P42/n Hf3Ge(110) on F-43m SiGe(110)
functional: r2SCAN+rVV10
shortest distance across: 2.49 Å
interface dipole: -0.964 eV

WSe2/HfSSe van der Waals heterostructure
functional: r2SCAN+rVV10 with HSE06 band edges
electron barrier from the lower sheet into the upper: 1.24 eV

trigonal Ta2C(0001)/cubic K2SiF6(111)
functional: r2SCAN+rVV10
shortest distance across: 3.36 Å
interface dipole: 1.01 eV

In0.4375Al0.0625Ga0.5As/GaAs on a (001) GaAs substrate
functional: HSE06 + SOC
electron barrier from the first layer into the second: 0.252 eV
hole barrier from the first layer into the second: 0.130 eV
calculated first layer's gap: 0.922 eV
calculated second layer's gap: 1.30 eV